Calculated properties

At the r2SCAN+rVV10 level, a gain peak (mostly the antisymmetric C-H stretch of CH2 bonded to C and Si) in the infrared difference spectrum (after less before, reacting groups only, field normal to the surface, 20 cm-1 line width) of the step O-H* + Si(nPr)Cl3 → O-Si(nPr)Cl2* + HCl on amorphous SiO2 surface carrying 4.1 × 10¹⁴ OH/cm² (1.5 nm² cell) (remark: not checked against measurements; one small patch, and a learned potential made the glass; the product may have lower forms) shows an infrared intensity per cell of a single line as high as the gain peak of 6.9 km/mol.